[DFT-HSE06] wurtzite AlN, calcium–hafnium defect pair (Ca_Al–Hf_Al), charge -1, spin 1/2, about C1 symmetry, nucleus: Al with 4 N at 1.80 to 1.91 Å, 5.44 Å from the atom with the most spin: aluminum-27 nuclear quadrupole coupling eQV_zz/h = -6.23 MHz, electric field gradient asymmetry parameter = 0.66, net spin within the atom's Voronoi cell = 0.007 electrons, integrated s spin density inside the atomic PAW sphere = 0.003 electrons, atomic p spin population ρp (PAW sphere) = 0.002 electrons, integrated d spin density inside the atomic PAW sphere = 0.001 electrons
[DFT-HSE06] corundum (Al2O3), calcium on the aluminum site, charge 0, spin 1/2, about C1 symmetry, nucleus: Al with 6 O at 1.80 to 2.03 Å, 1.96 Å from the atom with the most spin: aluminum-27 nuclear quadrupole coupling eQV_zz/h = 5.06 MHz, electric field gradient asymmetry parameter = 0.28, net spin within the atom's Voronoi cell = -0.007 electrons, integrated s spin density inside the atomic PAW sphere = -0.002 electrons, atomic p spin population ρp (PAW sphere) = -0.003 electrons, integrated d spin density inside the atomic PAW sphere = -0.002 electrons